DFT results

Crystal	Symmetry	Case	Functional	Result
FeOCl (ferric oxychloride)	Pmmn	T/K = 300	r2SCAN+U+rVV10	phonon frequency at 50% of cumulative κ_lat (grain size 100 nm) 97 cm⁻¹; phonon frequency at 90% of cumulative κ_lat (grain size 100 nm) 320 cm⁻¹
Ag₃TaTe₂Se₂	Cmm2	-	r2SCAN+rVV10 and r2SCAN	peak electromechanical coupling k² of the shear thickness mode 2.0 %; maximum e_31,f of a clamped film 0.13 C m⁻²; energy-harvesting figure of merit FOM_max 0.31 GPa